NiMgGe (nickel magnesium germanide) (space group No. 129), lattice fixed to that of NiAlGe; r²SCAN; density of states within about 0.2 eV of the Fermi level 0.468 states/eV per atom; Drude plasma energy (mean over directions) 6.079 eV; Drude plasma energy (in the basal plane) 6.610 eV; Drude plasma energy (along c) 4.843 eV; resistivity times mean free path, ρλ (mean over directions) 8.938 10⁻¹⁶ Ω m²; resistivity times mean free path, ρλ (in the basal plane) 7.614 10⁻¹⁶ Ω m²